{"formula": "orthorhombic Ti2Nb2NiCu3", "sg": "Pmm2", "xc": "r2SCAN meta-GGA", "remark": "doubtful: the cell and its end members may not have kept one structure", "enthalpy of mixing ΔH_mix from the Pmm2 end members Ti4NiCu3 and Nb4NiCu3 [meV atom⁻¹]": -16.18}